1. N on O's site in amorphous In-Ga-Zn oxide (In:Ga:Zn = 2:2:1), at an O site originally bonded to Ga at 1.85 Å, Ga at 1.86 Å, In at 2.25 Å: HSE06 (remark: a learned potential made the glass; not checked against measurements, and a related check on crystals missed; the RPA puts such levels lower in energy; one site in one model; includes a lasting rearrangement of the glass) (1-/1+) CTL below the CBM 0.57 eV
2. GeAsSe (Pnna), interstitial O: HSE06 (remark: a charge may not be stable; a lower state may be missing; this method missed its lab check) (2-/0) CTL below the CBM 0.12 eV
3. interstitial oxygen in amorphous gallium zinc oxide (Ga:Zn = 2:1), at a site where it rests at charge 0 as a peroxide ion, with O bonded to Ga at 1.89 Å, Ga at 2.00 Å, Zn at 2.45 Å, and O bonded to Zn at 1.97 Å, Ga at 2.07 Å: HISS (remark: a learned potential made the glass; not checked against measurements, and a related check on crystals missed; a single hole may be bound too weakly; one site in one model) (1-/0) CTL below the CBM 1.37 eV
4. H_i in a-In-Sn-Zn-O (In:Sn:Zn = 1:1:1), sample #4, 150 atoms: HSE06 (relaxed in HSE06) (remark: a learned potential made the glass; not checked against measurements; the RPA puts such levels lower in energy) E_CBM − ε(+1/-1) for the lowest-energy site at each q (hydride only at q = -1) -1.25 eV, E_C − ε(+1/-1) with each charge state at its lowest-energy site -0.76 eV